Simulation summary

| Compound | Case | Method | DOS near EF (about ±0.2 eV) [states/eV per atom] |
|---|---|---|---|
| Au-Cu compound Au5Cu4 | film, in (001) orientation,, ~7 Å thick | DFT (PBEsol) | 0.256 |